When the gas-phase ion-pair formation e⁻ + RuF(NH2) → Ru(NH2)⁺ + F⁻ + e⁻ is calculated with B2GP-PLYP-D3(BJ)//ωB97X-D3(BJ) (remark: not checked against measurements), the thermochemical threshold energy at 0 K is 8.89 eV.
When the gas-phase dissociative electron attachment e⁻ + SiEtCl3 → SiEtCl2 + Cl⁻ is calculated with B2GP-PLYP-D3(BJ)//ωB97X-D3(BJ) (remark: not checked against measurements), the thermochemical threshold energy at 0 K is 1.22 eV.